Computed values

LAK on r2SCAN geometries predicts that an O atom (bonded to 1 In, 2 Ga and 1 Zn; 2.78 Å from the defect) at an O vacancy holding two H (charge +2; as one H on metal and a hydroxyl; the missing O was bonded to 2 Ga and 1 Zn; nearest metals Ga at 1.8 Å, Ga at 1.9 Å, Zn at 2.5 Å, Zn at 3.9 Å and Ga at 3.9 Å) in amorphous InGaZnO4 (remark: such values missed their lab check; a learned potential made the glass) has a quadrupole coupling C_Q of ¹⁷O of 3.43 MHz.